{"formula": "clinopyroxene zinc metasilicate", "xc": "r2SCAN", "ν of the strongest IR band [cm^-1]": 895, "infrared intensity IIR of the strongest IR-active phonon [km/mol]": 730, "sum of infrared (IR) band intensities [km/mol]": 3458, "highest polar LO phonon frequency [cm^-1]": 1125}
{"formula": "Sr2MnHfO6", "sg": "C2/m", "xc": "r²SCAN+U and HSE06", "ν of the strongest IR band [cm^-1]": 559, "infrared intensity IIR of the strongest IR-active phonon [km/mol]": 1954, "sum of infrared (IR) band intensities [km/mol]": 13387, "highest polar LO phonon frequency [cm^-1]": 774}
{"formula": "CaGe(PO4)2", "sg": "C2/c", "xc": "r2SCAN", "ν of the strongest IR band [cm^-1]": 944, "infrared intensity IIR of the strongest IR-active phonon [km/mol]": 2132, "sum of infrared (IR) band intensities [km/mol]": 9003, "highest polar LO phonon frequency [cm^-1]": 1238}
{"formula": "Cs3ZnCl5", "sg": "I4/mcm", "xc": "r²SCAN+rVV10 and r²SCAN", "ν of the strongest IR band [cm^-1]": 291, "infrared intensity IIR of the strongest IR-active phonon [km/mol]": 235, "sum of infrared (IR) band intensities [km/mol]": 836, "highest polar LO phonon frequency [cm^-1]": 310}
{"formula": "CaGeSe2", "sg": "Pm", "xc": "r²SCAN+rVV10 and r²SCAN", "ν of the strongest IR band [cm^-1]": 79, "infrared intensity IIR of the strongest IR-active phonon [km/mol]": 535, "sum of infrared (IR) band intensities [km/mol]": 1432, "highest polar LO phonon frequency [cm^-1]": 239}
{"formula": "YBi3V4O16", "sg": "C222", "xc": "r2SCAN", "ν of the strongest IR band [cm^-1]": 753, "infrared intensity IIR of the strongest IR-active phonon [km/mol]": 6553, "sum of infrared (IR) band intensities [km/mol]": 30744, "highest polar LO phonon frequency [cm^-1]": 938}
{"formula": "copper(I) sulfate", "sg": "Fddd", "xc": "r²SCAN+rVV10 and r²SCAN", "ν of the strongest IR band [cm^-1]": 1084, "infrared intensity IIR of the strongest IR-active phonon [km/mol]": 1345, "sum of infrared (IR) band intensities [km/mol]": 3628, "highest polar LO phonon frequency [cm^-1]": 1184}
{"formula": "C6H26As2Mn3N8S6", "sg": "P-1", "xc": "r²SCAN+rVV10 and HSE06", "ν of the strongest IR band [cm^-1]": 3340, "infrared intensity IIR of the strongest IR-active phonon [km/mol]": 3146, "sum of infrared (IR) band intensities [km/mol]": 14213, "highest polar LO phonon frequency [cm^-1]": 3458}
{"formula": "CaCuP2O7", "sg": "P21/c", "xc": "r²SCAN and HSE06", "ν of the strongest IR band [cm^-1]": 1103, "infrared intensity IIR of the strongest IR-active phonon [km/mol]": 772, "sum of infrared (IR) band intensities [km/mol]": 7647, "highest polar LO phonon frequency [cm^-1]": 1217}
{"formula": "Rb2Pt3S4", "sg": "Fmmm", "xc": "r²SCAN+rVV10 and r²SCAN", "ν of the strongest IR band [cm^-1]": 283, "infrared intensity IIR of the strongest IR-active phonon [km/mol]": 143, "sum of infrared (IR) band intensities [km/mol]": 546, "highest polar LO phonon frequency [cm^-1]": 316}
{"formula": "AgAuAl2O4", "sg": "P-6m2", "xc": "r2SCAN", "ν of the strongest IR band [cm^-1]": 486, "infrared intensity IIR of the strongest IR-active phonon [km/mol]": 3260, "sum of infrared (IR) band intensities [km/mol]": 5754, "highest polar LO phonon frequency [cm^-1]": 818}
{"formula": "CaTiF6", "sg": "Fm-3m", "xc": "r2SCAN", "ν of the strongest IR band [cm^-1]": 552, "infrared intensity IIR of the strongest IR-active phonon [km/mol]": 2832, "sum of infrared (IR) band intensities [km/mol]": 3782, "highest polar LO phonon frequency [cm^-1]": 703}
{"formula": "Sr2Co(SeO3)2Cl2", "sg": "P21/c", "xc": "r²SCAN+U and HSE06", "ν of the strongest IR band [cm^-1]": 675, "infrared intensity IIR of the strongest IR-active phonon [km/mol]": 1264, "sum of infrared (IR) band intensities [km/mol]": 5334, "highest polar LO phonon frequency [cm^-1]": 855}
{"formula": "SrNbVO6", "sg": "P3", "xc": "r2SCAN", "ν of the strongest IR band [cm^-1]": 618, "infrared intensity IIR of the strongest IR-active phonon [km/mol]": 5019, "sum of infrared (IR) band intensities [km/mol]": 10494, "highest polar LO phonon frequency [cm^-1]": 838}
{"formula": "Sr2ErMoO6", "sg": "P21/c", "xc": "r²SCAN+U and HSE06", "ν of the strongest IR band [cm^-1]": 539, "infrared intensity IIR of the strongest IR-active phonon [km/mol]": 1599, "sum of infrared (IR) band intensities [km/mol]": 11987, "highest polar LO phonon frequency [cm^-1]": 736}
{"formula": "SrCa4Te5", "sg": "I4/mmm", "xc": "r²SCAN+rVV10 and r²SCAN", "ν of the strongest IR band [cm^-1]": 151, "infrared intensity IIR of the strongest IR-active phonon [km/mol]": 1512, "sum of infrared (IR) band intensities [km/mol]": 2466, "highest polar LO phonon frequency [cm^-1]": 222}
{"formula": "Ba2CrNbS6", "sg": "C2/m", "xc": "r²SCAN and HSE06", "ν of the strongest IR band [cm^-1]": 138, "infrared intensity IIR of the strongest IR-active phonon [km/mol]": 1756, "sum of infrared (IR) band intensities [km/mol]": 10351, "highest polar LO phonon frequency [cm^-1]": 405}
{"formula": "Rb3AlO3", "sg": "C2/m", "xc": "r2SCAN", "ν of the strongest IR band [cm^-1]": 727, "infrared intensity IIR of the strongest IR-active phonon [km/mol]": 589, "sum of infrared (IR) band intensities [km/mol]": 2685, "highest polar LO phonon frequency [cm^-1]": 784}
{"formula": "BiSbTe2S", "sg": "R3m", "xc": "r²SCAN+rVV10 and r²SCAN", "ν of the strongest IR band [cm^-1]": 77, "infrared intensity IIR of the strongest IR-active phonon [km/mol]": 2911, "sum of infrared (IR) band intensities [km/mol]": 4599, "highest polar LO phonon frequency [cm^-1]": 229}
{"formula": "beryllium sulfide", "sg": "P63mc", "xc": "r2SCAN", "ν of the strongest IR band [cm^-1]": 564, "infrared intensity IIR of the strongest IR-active phonon [km/mol]": 762, "sum of infrared (IR) band intensities [km/mol]": 1151, "highest polar LO phonon frequency [cm^-1]": 673}
{"formula": "C6H12Cl2GeSe2", "sg": "Cmc21", "xc": "r²SCAN+rVV10 and r²SCAN", "ν of the strongest IR band [cm^-1]": 140, "infrared intensity IIR of the strongest IR-active phonon [km/mol]": 199, "sum of infrared (IR) band intensities [km/mol]": 1473, "highest polar LO phonon frequency [cm^-1]": 3107}
{"formula": "beta-lithium arsenate", "xc": "r2SCAN", "ν of the strongest IR band [cm^-1]": 416, "infrared intensity IIR of the strongest IR-active phonon [km/mol]": 624, "sum of infrared (IR) band intensities [km/mol]": 3650, "highest polar LO phonon frequency [cm^-1]": 899}
{"formula": "Sr2PdHfO6", "sg": "P21/c", "xc": "r2SCAN", "ν of the strongest IR band [cm^-1]": 570, "infrared intensity IIR of the strongest IR-active phonon [km/mol]": 2421, "sum of infrared (IR) band intensities [km/mol]": 11996, "highest polar LO phonon frequency [cm^-1]": 736}
{"formula": "Sm2Ti2O5S2", "sg": "I4/mmm", "xc": "r2SCAN", "ν of the strongest IR band [cm^-1]": 215, "infrared intensity IIR of the strongest IR-active phonon [km/mol]": 6797, "sum of infrared (IR) band intensities [km/mol]": 20216, "highest polar LO phonon frequency [cm^-1]": 1026}